Computed values

B2 RuGa (Pm-3m), element: Ru | r2SCAN, harmonic | root-mean-square displacement of Ru along one axis at 298 K by r2SCAN: 0.07 Å